DFT results

the gas-phase ligand exchange TaBr5 + TiCl4 → TaBr4Cl + TiBrCl3 | ωB97X-D3(BJ) | Ta-Cl distance (new bond in the first product) 2.31 Å | Ta-Cl Mayer bond order (new bond in the first product) 1.17 | Hirshfeld charge on the Ta in the first product 0.50 e | Ti-Br distance (new bond in the second product) 2.30 Å | Ti-Br Mayer bond order (new bond in the second product) 1.21 | Hirshfeld charge on the Ti in the second product 0.39 e